| Formula | System | Method | Remark | Result |
|---|---|---|---|---|
| amorphous Hf0.5Zr0.5O2 on amorphous SiO2 | O atom (bonded to 3 Zr at 2.02 to 2.20 Å; 2.1 Å from the defect's centre; 5.1 Å into the amorphous Hf0.5Zr0.5O2 from the interface) at an O vacancy (charge +2; 5.6 Å into the amorphous Hf0.5Zr0.5O2 from the interface) in a stack | r²SCAN ΔSCF on HSE06 geometries | atoms' shifts narrowly missed their lab check; one small model of the interface; includes a wider rearrangement of the stack | core-level O 1s binding-energy shift (relative to the mean line inside the amorphous Hf0.5Zr0.5O2 without the defect) 0.31 eV |
| the fifth intermediate in the aqueous cleavage of the Si-N bond of Si(OSiH3)2(NH2)-NHSiH3 (a cluster model of silicon oxynitride) by F⁻ with NH4⁺ | 3 further explicit waters, etchant at 1 mol/L, its parts already together, associative path; at this point: adduct | ωB97M-V/SMD//B3LYP-D4 | - | Si-N Wiberg bond order (bond to the leaving group) 0.44; intrinsic atomic orbital charge on the central Si 1.81 e; intrinsic atomic orbital charge on the leaving N -0.93 e; Si-F Wiberg bond order (new bond) 0.47 |
| acac/Pt(111) | 1.29 nm² cell, acac: acetylacetonate | RPBE//rev-vdW-DF2 | not checked against measurements; at best metastable in rev-vdW-DF2 | mean formation energy per adsorbate (6.2 per nm², against CH4(g), H2O(g) and H2(g)) 8.55 eV |
| SiO2(101) (α-cristobalite, 4.9 single silanols/nm²) | band of the O-H stretch of weakly hydrogen-bonded OH bonded to Hf and Si (one mode per cell) at the reacting site after the step Hf-O-H* + AlMe3 → Hf-O-AlMe2* + CH4 (earlier: HfCl4 binds at O-H and loses Cl as HCl, then H2O replaces the grafted group's Cl with OH, releasing HCl (three times)), 1.6 nm² per periodic cell | r²SCAN+rVV10 | the product may have lower forms | mean length of the stretching bonds 0.973 Å; Cartesian force constant between the bond's two atoms (along the bond) 44.9 eV/Å²; hydrogen-bond length from H to O 2.53 Å |